Simulation summary

| Compound | Space group | Method | Result |
|---|---|---|---|
| CaAu2ZnGa2 | P-3m1 | DFT-r2SCAN | Au–Ga nearest-neighbor distance 2.53 angstrom; Au–Zn nearest-neighbor distance 2.86 angstrom; Ca–Ga nearest-neighbor distance 3.22 angstrom |
| Bi₂CuZr₆ | #189 | DFT-r2SCAN | per-atom electron population of the occupied Bi(6p) states 3.6; barycentre of the filled part of the Bi 6p band referenced to the Fermi energy -3.46 eV |
| InNiAg₂F₇ weberite | - | r2SCAN+U | formation energy from the elements -2.09 eV per atom |
| Ga₄InAg₃Sr₂ | #115 | DFT-r2SCAN | ε″ (interband, 0.5 eV) 89; ε″ (interband, 0.75 eV) 46; ε″ (interband, 1 eV) 29; ε″ (interband, 1.25 eV) 20; ε″ (interband, 1.5 eV) 17; ε″ (interband, 2 eV) 12 |